Computed values

formula, case, functional, remark, shortest Si–Rh bond length between adsorbate and surface [Å], shortest H–Rh bond length between adsorbate and surface [Å], longest intra-adsorbate Si-H bond length [Å]
SiH₃ on the (211) surface of rhodium precovered with 5.6 chlorine atoms per nm², 1.07 nm² of surface per periodic cell, rev-vdW-DF2, an adsorbed state may be short-lived, 2.36, 1.65, 1.87